{"compound": "BiSbO3", "space_group": "Pnnm", "system": "negative charge carriers (e⁻)", "method": "HSE06+SOC", "thermopower S with 1e+18 carriers/cm³ at 900 K [μV/K]": -669, "thermopower S with 1e+19 carriers/cm³ at 900 K [μV/K]": -471, "thermopower S with 1e+20 carriers/cm³ at 900 K [μV/K]": -275, "thermopower S with 1e+21 carriers/cm³ at 900 K [μV/K]": -100}
{"compound": "CoSc7Br12", "space_group": "R-3", "method": "r2SCAN+SOC", "remark": "The undoped crystal's own electrons and holes change the coefficient by 10 μV/K or more up to 10¹⁹ per cm³ at 300 K, up to 10²¹ at 600 K and up to 10²¹ at 900 K, and the second set's often at heavier doping and lower temperature too. Those values hang on the gap, and on giving electrons and holes the same relaxation time. r2SCAN usually makes a gap too narrow. HSE06 gives these bands a gap of 0.64 eV", "conductivity-to-relaxation-time ratio (undoped, a direction, 300 K) [×10¹⁸ per Ω m s]": 0.092, "conductivity-to-relaxation-time ratio (undoped, a direction, 600 K) [×10¹⁸ per Ω m s]": 1.0, "conductivity-to-relaxation-time ratio (undoped, a direction, 900 K) [×10¹⁸ per Ω m s]": 2.1, "undoped electrical conductivity over relaxation time along the c axis at 300 K [×10¹⁸ per Ω m s]": 0.13, "undoped electrical conductivity over relaxation time along the c axis at 600 K [×10¹⁸ per Ω m s]": 1.4, "undoped electrical conductivity over relaxation time along the c axis at 900 K [×10¹⁸ per Ω m s]": 2.8}
{"compound": "melilite-type La2Be2GeO7", "method": "r²SCAN", "high-frequency dielectric constant": 3.66, "ionic contribution to the dielectric constant": 9.07, "refractive index": 1.91, "birefringence": 0.051, "reflectivity below the band gap": 0.098, "α_el [Å³ per formula unit]": 16.4}
{"compound": "Ba2CaTeO6", "space_group": "Fm-3m", "method": "r²SCAN", "mean on-site interatomic force constant (IFC) for Ba [N/m]": 89, "mean on-site interatomic force constant (IFC) for Ca [N/m]": 176, "mean on-site interatomic force constant (IFC) for Te [N/m]": 755, "mean on-site interatomic force constant (IFC) for O [N/m]": 190}
{"compound": "SrBiCuS3", "space_group": "Cmcm", "method": "r²SCAN", "high-frequency dielectric constant": 8.01, "ionic contribution to the dielectric constant": 35.9, "refractive index": 2.83, "birefringence": 0.480, "reflectivity below the band gap": 0.228, "α_el [Å³ per formula unit]": 22.8}
{"compound": "Ga5As3Se3", "space_group": "Pmm2", "system": "T/K = 600", "method": "r2SCAN+rVV10", "frequency below which phonons contribute 50% of κ_L [cm-1]": 46, "frequency below which phonons contribute 90% of κ_L [cm-1]": 107}
{"compound": "SrNb8O14", "space_group": "Pbam", "method": "HSE06+SOC", "intrinsic Seebeck coefficient at 600 K with DOS scattering [μV/K]": -778, "intrinsic Seebeck coefficient at 900 K with DOS scattering [μV/K]": -529}
{"compound": "BaAg2GeS4", "space_group": "I-42m", "method": "r²SCAN", "remark": "signs depend on the cell's orientation", "nonlinear optical coefficient d14 [pm/V]": -8.89}